Crystal & Symmetry & Theory & Remark & Result \\
\hline
triclinic C$_{22}$H$_{22}$CoN$_4$O$_6$ & P$\bar{1}$, no. 2 & r²SCAN+rVV10 & - & field gradient Vzz (Co) -12.4 ×10²¹ V/m²; field gradient's asymmetry (Co) 0.93; quadrupole coupling size (Co) 126 MHz; highest NQR line (Co) 24.6 MHz \\
orthorhombic Bi$_2$GaLa$_5$ & Pbam, no. 55 & DFT (r2SCAN) & - & Curie temperature 359 K; mean field temperature 538 K; Curie Weiss temperature 537 K; magnon bandwidth 489 meV \\
garnet-type Zn$_3$Ca$_3$Te$_2$O$_{12}$ & - & r²SCAN + SOC & - & valence spin splitting 0.00 meV; valence spin splitting coefficient α 0.00 eV Å; conduction spin splitting 0.00 meV; conduction spin splitting coefficient α 0.00 eV Å \\
PrPd2Si2 & I4/mmm & DFT (r2SCAN) & 4f levels left out & calculated band gap 0.00 eV \\